First-principles data

a-HfO₂ with 6.7 OH groups per nm² after chemisorption of Ru(DMBD)(CO)₃ as Ru(DMBD)(CO)₂* with loss of CO, reaction Ru(dmbd)(CO)2* + H2 → Ru(dmbd)(CO)2(H2) (which leaves the surface), 1.19 nm² supercell, gas pressure 10 Pa
functional: transition-state theory on ωB97M-V//r²SCAN+rVV10
remark: not checked against measurements; one patch of a glass that a learned potential made; the precursor's own reaction is doubtful
Arrhenius activation energy at 250 °C, relative to the adsorbed state: 0.72 eV
log10 k_fwd (k_fwd in s⁻¹, adsorbed reactant) at 250 °C: 5.9
base-10 logarithm of the reverse rate coefficient in s⁻¹ at 250 °C: 8.0
activation energy from the local Arrhenius slope for gaseous product desorption at 250 °C: 0.75 eV
base-10 logarithm of the product desorption rate constant in s⁻¹ at 250 °C: 10.6
log10 of the fraction of impinging molecules that react at 250 °C: -7.4

bare TiN(100), reaction [C6H6N]* + Ru(acac)2(CO)2 → [C6H6N]Ru(acac)2(CO)* + CO (Ru(acac)2(CO)2 = bis(acetylacetonato)dicarbonylruthenium) at a full inhibitor layer of aniline (bound by aniline → C6H6N* + ½ H2; 4.5 per nm²), less one molecule per cell,, 1.78 nm² cell, gas at 10 Pa
functional: transition-state theory on optB88-vdW//r²SCAN+rVV10
remark: not checked against measurements; with estimated vibrations
Arrhenius activation energy at 250 °C, relative to the adsorbed state: 2.52 eV
log10 k_fwd (k_fwd in s⁻¹, adsorbed reactant) at 250 °C: -14.6
base-10 logarithm of the reverse rate coefficient in s⁻¹ at 250 °C: 7.0
log10 of the fraction of impinging molecules that react at 250 °C: -24.3

amorphous Si₃N₄, surface groups: 4.3 NH₂/nm² + 4.3 NH/nm², reaction N-H* + Al(iBu)3 → N-Al(iBu)2* + isobutane (Al(iBu)3 = triisobutylaluminium), 2.33 nm² supercell, gas pressure 10 Pa
functional: transition-state theory on rev-vdW-DF2//r²SCAN+rVV10
remark: this method missed its lab check on sticking probabilities; a lower path may exist; its edge-sharing tetrahedra may be unusually reactive; one patch of a glass that a learned potential made; the slab has a lower form
Arrhenius activation energy at 250 °C, relative to the adsorbed state: 1.08 eV
log10 k_fwd (k_fwd in s⁻¹, adsorbed reactant) at 250 °C: 0.3
base-10 logarithm of the reverse rate coefficient in s⁻¹ at 250 °C: -8.1
log10 of the fraction of impinging molecules that react at 250 °C: -3.5

a-MoO₃ with 4.1 OH/nm² (Mo native oxide model), reaction O-H* + HfCl4 → O-HfCl3* + HCl at a full inhibitor layer of bis(dimethylamino)dimethylsilane (bound by SiMe2(NMe2)2 + H* → SiC4H12N* + C2H7N; 2.0 per nm²), less one molecule per cell,, 1.46 nm² supercell, gas pressure 10 Pa
functional: transition-state theory on optB88-vdW//r²SCAN+rVV10
remark: not checked against measurements; an unconfirmed saddle; one patch of a glass that a learned potential made; with estimated vibrations
Arrhenius activation energy at 250 °C, relative to the adsorbed state: 0.52 eV
log10 k_fwd (k_fwd in s⁻¹, adsorbed reactant) at 250 °C: 8.1
base-10 logarithm of the reverse rate coefficient in s⁻¹ at 250 °C: 12.0
log10 of the fraction of impinging molecules that react at 250 °C: 0.0

bare Pt(111), reaction HfCp(NMe2)3 → C11H22HfN3* + H* (by C-H scission; HfCp(NMe2)3 = (cyclopentadienyl)tris(dimethylamido)hafnium), 1.07 nm² cell, gas at 10 Pa
functional: transition-state theory on optB88-vdW//r²SCAN+rVV10
remark: r2SCAN+rVV10 missed its lab check on sticking probabilities; its electronic state is in doubt; with estimated vibrations
Arrhenius activation energy at 250 °C, relative to the adsorbed state: 0.91 eV
log10 k_fwd (k_fwd in s⁻¹, adsorbed reactant) at 250 °C: 5.3
base-10 logarithm of the reverse rate coefficient in s⁻¹ at 250 °C: 2.4
log10 of the fraction of impinging molecules that react at 250 °C: 0.0

bare (0001) face of ruthenium, reaction C4H7O2* + H2O → nPrCOOH + OH* at a full inhibitor layer of butanoic acid (bound by nPrCOOH → C4H7O2* + ½ H2; 6.3 per nm²), 1.57 nm² supercell, gas pressure 10 Pa
functional: transition-state theory on rev-vdW-DF2//r²SCAN+rVV10
remark: r2SCAN+rVV10 missed its lab check on layers' densities and losses; includes a rearrangement of the surface; the saddle may be that of another motion
Arrhenius activation energy at 250 °C, relative to the adsorbed state: 1.13 eV
log10 k_fwd (k_fwd in s⁻¹, adsorbed reactant) at 250 °C: 2.3

hydroxylated rutile SnO₂ (110) slab with 4.7 terminal OH/nm² and 4.7 bridging OH/nm², reaction O-H* + MoCl5 → O-MoCl4* + HCl at a full inhibitor layer of (dimethylamino)trimethylsilane (bound by SiMe3(NMe2) + H* → SiC3H9* + C2H7N; 2.3 per nm²), 1.29 nm² supercell, gas pressure 10 Pa
functional: transition-state theory on HSE06-D3(BJ)//r²SCAN+rVV10
remark: not checked against measurements; a higher saddle may lie on the way; from a constrained structure, not a true saddle; sensitive to the slab's thickness; with estimated vibrations
Arrhenius activation energy at 400 °C, relative to the adsorbed state: 1.76 eV
log10 k_fwd (k_fwd in s⁻¹, adsorbed reactant) at 400 °C: -1.0
log10 of the fraction of impinging molecules that react at 400 °C: -14.8

bare (110) face of tungsten, reaction MoCl5 → MoCl5* (between the inhibitors) at a full inhibitor layer of 1-octanethiol (bound by OctSH → C8H17S* + ½ H2; 6.1 per nm²), less one molecule per cell,, 1.48 nm² supercell, gas pressure 10 Pa
functional: transition-state theory on r²SCAN+rVV10
remark: not checked against measurements; from a constrained structure, not a true saddle; the adsorbed precursor is ionized, so this holds only at about one per cell; the inhibitors move aside, over an unknown barrier; the top may be a constrained point on the way into the layer; with estimated vibrations
Arrhenius activation energy at 400 °C, relative to the adsorbed state: 0.47 eV
log10 of the prefactor of the reaction from the adsorbed state in s⁻¹ at 400 °C: 12.2
log10 k_fwd (k_fwd in s⁻¹, adsorbed reactant) at 400 °C: 8.7

model of the native oxide film on cobalt, wurtzite CoO(0001) with bridging OH at a surface density of 5.7 nm⁻², reaction O-H* + MoO2Cl2 → O-MoO2Cl* + HCl at a full inhibitor layer of 3-hexyne (bound by hexyne + H* → C6H11*; 2.8 per nm²), 1.40 nm² supercell, gas pressure 10 Pa
functional: transition-state theory on HSE06-D3(BJ)//r²SCAN+rVV10
remark: not checked against measurements; a higher saddle may lie on the way; an unconfirmed saddle; with estimated vibrations
Arrhenius activation energy at 400 °C, relative to the adsorbed state: 1.05 eV
log10 k_fwd (k_fwd in s⁻¹, adsorbed reactant) at 400 °C: 4.1
log10 of the fraction of impinging molecules that react at 400 °C: -10.4

Si(100)-(2×1), with one H on each dimer atom, carrying the product of MoOF4 → MoOF4* (with new covalent bonds, with further changes of bonds), reaction MoF4(μ-O)* + H2 → MoHF3(μ-O)* + HF, 1.18 nm² supercell, gas pressure 10 Pa
functional: transition-state theory on HSE06-D3(BJ)//r²SCAN+rVV10
remark: not checked against measurements; a higher saddle may lie on the way; other bonds change too; the precursor's own reaction is doubtful; the saddle may be that of another motion
Arrhenius activation energy at 250 °C, relative to the adsorbed state: 0.91 eV
log10 k_fwd (k_fwd in s⁻¹, adsorbed reactant) at 250 °C: 5.0
base-10 logarithm of the reverse rate coefficient in s⁻¹ at 250 °C: 9.5
log10 of the fraction of impinging molecules that react at 250 °C: -9.2

hydroxylated wurtzite ZnO(0001), with 5.6 bridging OH per nm², reaction Mo(CO)6 → Mo(CO)5* + CO, 1.08 nm² cell, gas at 10 Pa
functional: transition-state theory on HSE06-D3(BJ)//r²SCAN+rVV10
remark: r2SCAN+rVV10 missed its lab check on sticking probabilities; the polar slab has an unscreened field
Arrhenius activation energy at 250 °C, relative to the adsorbed state: 0.94 eV
log10 k_fwd (k_fwd in s⁻¹, adsorbed reactant) at 250 °C: 4.0
base-10 logarithm of the reverse rate coefficient in s⁻¹ at 250 °C: 4.0
log10 of the fraction of impinging molecules that react at 250 °C: -8.0

bare Cu(111), reaction RuCpEt(CO)2 → Ru(C5H5)Et(CO)* + CO* (RuCpEt(CO)2 = dicarbonyl(cyclopentadienyl)(ethyl)ruthenium) at a full inhibitor layer of butanethiol (bound by BuSH → C4H9S* + ½ H2; 6.1 per nm²), less one molecule per cell,, 1.48 nm² cell, gas at 10 Pa
functional: transition-state theory on optB88-vdW//r²SCAN+rVV10
remark: not checked against measurements; with estimated vibrations
Arrhenius activation energy at 250 °C, relative to the adsorbed state: 3.03 eV
log10 k_fwd (k_fwd in s⁻¹, adsorbed reactant) at 250 °C: -17.0
base-10 logarithm of the reverse rate coefficient in s⁻¹ at 250 °C: 10.3
base-10 logarithm of the per-site forward rate in s⁻¹ at 250 °C, assuming no reverse reaction: -24.8

bare (0001) face of cobalt, reaction CoCp(CO)2 → Co(C5H5)(CO)* + CO* (CoCp(CO)2 = dicarbonyl(cyclopentadienyl)cobalt), 0.84 nm² supercell, gas pressure 10 Pa
functional: transition-state theory on optB88-vdW//r²SCAN+rVV10
remark: r2SCAN+rVV10 missed its lab check on sticking probabilities; with estimated vibrations
Arrhenius activation energy at 250 °C, relative to the adsorbed state: 0.10 eV
log10 k_fwd (k_fwd in s⁻¹, adsorbed reactant) at 250 °C: 12.3
base-10 logarithm of the reverse rate coefficient in s⁻¹ at 250 °C: 8.0
log10 of the fraction of impinging molecules that react at 250 °C: 0.0

amorphous SiO₂ surface bearing 4.1 OH groups per nm², reaction O-H* + AlH3(NMe3) → O-AlH2(NMe3)* + H2 (AlH3(NMe3) = trihydrido(trimethylamine)aluminium), 1.45 nm² supercell, gas pressure 10 Pa
functional: transition-state theory on optB88-vdW//r²SCAN+rVV10
remark: r2SCAN+rVV10 missed its lab check on sticking probabilities; one patch of a glass that a learned potential made; the slab has a lower form
Arrhenius activation energy at 250 °C, relative to the adsorbed state: 0.38 eV
log10 k_fwd (k_fwd in s⁻¹, adsorbed reactant) at 250 °C: 8.1
base-10 logarithm of the reverse rate coefficient in s⁻¹ at 250 °C: -5.8
log10 of the fraction of impinging molecules that react at 250 °C: 0.0

amorphous Si₂N₂O surface terminated with 1.7 NH₂, 3.4 OH and 3.4 NH groups per nm², reaction N-H* + Ru(EtCp)2 → N-Ru(EtCp)* + EtCpH (Ru(EtCp)2 = bis(ethylcyclopentadienyl)ruthenium) at a full inhibitor layer of (dimethylamino)trimethylsilane (bound by SiMe3(NMe2) + H* → SiC3H9* + C2H7N; 2.5 per nm²), 1.18 nm² supercell, gas pressure 10 Pa
functional: transition-state theory on rev-vdW-DF2//r²SCAN+rVV10
remark: not checked against measurements; a higher saddle may lie on the way; from a constrained structure, not a true saddle; its edge-sharing tetrahedra may be unusually reactive; one patch of a glass that a learned potential made; the slab has a lower form; with estimated vibrations
Arrhenius activation energy at 250 °C, relative to the adsorbed state: 3.41 eV
log10 k_fwd (k_fwd in s⁻¹, adsorbed reactant) at 250 °C: -20.0
base-10 logarithm of the reverse rate coefficient in s⁻¹ at 250 °C: 10.3
log10 of the fraction of impinging molecules that react at 250 °C: -33.6

F-terminated amorphous Al₂O₃ (7.2 F nm⁻²), reaction [C6H6N]H* + Hf(NMe2)4 → [C6H6N]Hf(NMe2)3* + HNMe2 (Hf(NMe2)4 = tetrakis(dimethylamido)hafnium) at a full inhibitor layer of aniline (bound by aniline → aniline*; 0.9 per nm²), 1.11 nm² supercell, gas pressure 10 Pa
functional: transition-state theory on r²SCAN+rVV10
remark: not checked against measurements; an unconfirmed saddle; one patch of a glass that a learned potential made; the slab has a lower form; with estimated vibrations
Arrhenius activation energy at 250 °C, relative to the adsorbed state: 0.63 eV
log10 of the prefactor of the reaction from the adsorbed state in s⁻¹ at 250 °C: 13.1
log10 k_fwd (k_fwd in s⁻¹, adsorbed reactant) at 250 °C: 7.0
base-10 logarithm of the reverse rate coefficient in s⁻¹ at 250 °C: 7.2
log10 of the fraction of impinging molecules that react at 250 °C: -0.1